formula & case & theory & remark & result \\
\hline
a free-standing (101) film of 6 cation layers cut from polar orthorhombic (Pca21) HfO2 & polar axis c, bare & r2SCAN+rVV10 & not checked against measurements; includes the effect of the field from its faces' net charge; it may have no barrier to the lower form; only metastable & excess energy per surface area (mean of both faces, relative to the crystal) 2.344 J/m²; energy relative to the bulk monoclinic (P21/c) phase 932.1 meV per cation; energy above the lowest structure found for this film 32 meV per cation \\
unsupported 8-cation-layer (101) slab cleaved from ferroelectric o-ZrO$_{2}$ (Pca21) & polar axis c, with 1 × (3 O replaced by 2 N) on each face per 37 Å² cell, faces named by its polarization as cut & HSE06 on r2SCAN+rVV10 geometries & not checked against measurements; the film left that phase as it relaxed, and what it became depends on the search & excess energy per surface area (mean of both faces, relative to the crystal and free NH3 and H2O at 0 K) 3.364 J/m²; energy relative to the bulk monoclinic (P21/c) phase and free NH3 and H2O at 0 K 1035.9 meV per cation; energy change from the bare film (per 3 O replaced by 2 N, taking up NH3 and giving off H2O, negative if favorable) 3.671 eV; vacuum level at the polarization's positive face minus that at its negative face -0.05 eV \\
vacuum-separated Hf$_{0.5}$Zr$_{0.5}$O$_{2}$ (001) slab containing 4 cation planes and constructed from the tetragonal structure (space group P42/nmc) & indexed on a 3.6 × 3.6 × 5.2 Å cell, Hf and Zr in alternate planes, in-plane lattice relaxed, with areas as cut, bare & r2SCAN+rVV10 & not checked against measurements; the film left that phase as it relaxed, and what it became depends on the search & excess energy per surface area (mean of both faces, relative to the crystal) 1.191 J/m²; energy relative to the bulk monoclinic (P21/c) phase 571.1 meV per cation; magnitude of the difference between its faces' vacuum levels 0.00 eV \\